First-principles data

compound & space group & system & functional & remark & result \\
\hline
Sr6Mg2CO16B4 & Fd-3 & - & r2SCAN meta-GGA & - & formation energy per atom -2.84 eV/atom \\
Mg2Pd3CuBi3 & P3m1 & - & r²SCAN+rVV10 & - & atomic volume 21.4 Å^3/atom \\
KTlCl2 & P4/mmm & - & optB86b-vdW & - & atomic volume 31.6 Å^3/atom \\
CuLi2As & Cmcm & - & r²SCAN+rVV10 & - & formation energy per atom -0.55 eV/atom \\
tungsten thiotetrabromide (WSBr4) & I4 & gap: HSE06, wavelength: 589, thickness: 500 & r²SCAN+D4 with independent particles and HSE06's gap, where absorption reaches 1 per μm & by direct transitions alone, 0.10 eV above the indirect gap & E(α = 1 μm⁻¹) 2.31 eV \\
TlPbCl3 & R3c & - & r²SCAN+rVV10 & - & mass per unit volume 5.54 g/cm3; energy relative to competing phases 59 meV atom⁻¹; energy of cohesion 3.20 eV/atom \\
PtP2I2 & P21/c & - & r²SCAN+rVV10 & - & static dielectric constant κ 8.9 \\
CuMgSmAs2 & P3m1 & - & r2SCAN meta-GGA & - & mass per unit volume 6.09 g/cm3; energy relative to competing phases 13 meV atom⁻¹ \\